Computed values

Al6Te5Se3 [Pm]; r2SCAN+D3(BJ) (remark: doubtful: it includes the strain energy of another functional's geometry); alloy formation enthalpy from the R-3m parent compounds Al3Se4 and Al3Te4: 26.94 meV/atom
Al3TeSe3 [Pm]; r2SCAN+D3(BJ) (remark: doubtful: it includes the strain energy of another functional's geometry); alloy formation enthalpy from the R-3m parent compounds Al3Se4 and Al3Te4: 21.55 meV/atom